[Co(C₂H₇O₇P₂)(H₂O)₄]2+ cation in aqueous media, octahedral, singlet, ligand bound by 2 phosphoryl O, protonated at alcohol O and phosphoryl O ×3; ligand, in any protonation state: 1-hydroxyethane-1,1-diphosphonate
functional: B3LYP-D4/C-PCM with 12 explicit outer waters
remark: a species may have a lower form
mean bond length from Co to the ligand's phosphoryl O: 1.904 Å
mean bond length from Co to water: 1.918 Å
number of hydrogen bonds donated to the outer waters: 10
number of hydrogen bonds accepted from the outer waters: 4